First-principles data

ScCuAuGa (F-43m, no. 216) / DFT-r2SCAN / interband ε_2 at 0.5 eV 5.3 / interband ε_2 at 0.75 eV 19 / interband ε_2 at 1 eV 16 / interband ε_2 at 1.25 eV 31 / interband ε_2 at 1.5 eV 39 / interband ε_2 at 2 eV 21
Mg2Rh3Ge2 (R3m, no. 160) / DFT-r2SCAN / reflectivity at 450 nm 45 % / reflectivity at 550 nm 55 % / reflectivity at 633 nm 59 % / reflectivity at 650 nm 58 %
ordered Ba0.5Sr1.5PuN3 (C2/m, no. 12) / r²SCAN shifted to the HSE06 gap / refractive index along the c axis at 589 nm 2.44 / refractive index n_b at 589 nm 2.67 / refractive index at 589 nm normal to the bc plane 3.31
C10H4Cl4O2 (I41/a) / r²SCAN+rVV10 / C 2p electron count per atom (filled states) 2.6 / normalized first moment of the occupied C 2p projected density of states about the VBM -4.30 eV / H 1s electron count per atom (filled states) 0.5 / normalized first moment of the occupied H 1s projected density of states about the VBM -7.47 eV / O 2p electron count per atom (filled states) 4.7 / normalized first moment of the occupied O 2p projected density of states about the VBM -3.96 eV
YSc3Fe8 (R3m, no. 160) / DFT-r2SCAN / Y-site V_zz -1.28 ×10²¹ V/m² / electric field gradient asymmetry η at the yttrium nucleus 0.00
LaSbTe (I4/mmm, no. 139) / r²SCAN+rVV10 / interband ε_2 at 0.5 eV 4.0 / interband ε_2 at 0.75 eV 7.4 / interband ε_2 at 1 eV 12 / interband ε_2 at 1.25 eV 6.9 / interband ε_2 at 1.5 eV 5.6 / interband ε_2 at 2 eV 3.7
Pt2AuIn (P4/mmm, no. 123) / DFT-r2SCAN / In 5p electron count per atom (filled states) 2.1 / occupied In 5p band center relative to the Fermi level -4.82 eV
SrFeOSe (Cmc21, no. 36) / DFT-r2SCAN / formation energy -1.83 eV per atom
KNaIrF6 (P312, no. 149) / DFT-r2SCAN / volume per atom 17.0 A^3/atom
BaZn2F7 (P21/c) / DFT-r2SCAN / nearest-neighbour Zn–F distance 1.89 Å / nearest-neighbour Ba–F distance 2.61 Å
BaYAgTe3 (Cmcm, no. 63) / r²SCAN + spin-orbit coupling / spin splitting of the valence band 0.00 meV / linear-in-k valence-band spin-splitting parameter 0.00 eV Å / spin-splitting energy ΔE (CB) 0.00 meV / spin-splitting parameter α of the conduction band 0.00 eV Å
Cm4SiS3 (I4/mmm) / DFT-r2SCAN / occupied S 3p band center relative to the Fermi level -4.87 eV